Computed values

We ran optB88-vdW on 1T-tantalum diselenide (+1% biaxial strain in the (0001) plane) and found that its lowest q = 0 optical phonon frequency ν_opt (minus sign if imaginary) is 127.0 cm⁻¹. When YSc [P-6m2] (+1.5% uniaxial strain along [0001]) is calculated with PBEsol, the unit cell dimension a is 3.435 Å, the unit-cell parameter c is 5.397 Å, the mass per unit volume is 4.029 g/cc, the nearest-neighbor distance averaged over all atoms is 3.349 Å, the shortest Sc–X distance (X in the first shell) is 3.349 Å and the maximum distance from Sc to its first-shell neighbors is 3.435 Å. We ran r2SCAN on ZrVMnOs [#216] and found that its volume per atom is 15 Å3/atom. When WMoO6 [#38] is calculated with r2SCAN+rVV10, the me* is 0.49 m_0. When Bi3TiAl2O9 [#123] is calculated with r2SCAN (remark: doubtful: it includes the strain energy of another functional's geometry), the heat of formation is -2.2 eV per atom. When In3Ga3S2Se4 [#8] (-3% uniaxial strain along [100]) is calculated with r2SCAN+D3(BJ), the maximum distance from Se to its first-shell neighbors is 2.630 Å and the average lateral strain is 0.415 %. We ran r2SCAN on CrFeCN [#156] and found that its D(E) averaged from about 0.2 eV below to about 0.2 eV above EF is 0.802 states/eV per atom, its mean carrier speed at the Fermi energy is 3.222 10⁵ m/s, its near-EF spin polarization is 11.72 % and its maximum spin magnetic moment on a single atom is 2.081 Bohr magnetons. When Al3As2Sb [P3m1] is calculated with PET-OMAD-S (machine-learned potential), the volume per atom is 25 Å3/atom. When Hf3ZrSe8 [P-4m2] is calculated with LAK, the me* is 0.47 m_0. When GeZnO2 [Cmmm] is calculated with r2SCAN, the heat of formation is -1.0 eV per atom. When Na2TaNbN4 [#12] is calculated with PBE, the volume per atom is 12 Å3/atom. When LaIr3Si2 [#191] (at 5 GPa) is calculated with TPSS, the D(E) averaged from about 0.2 eV below to about 0.2 eV above EF is 0.238 states/eV per atom.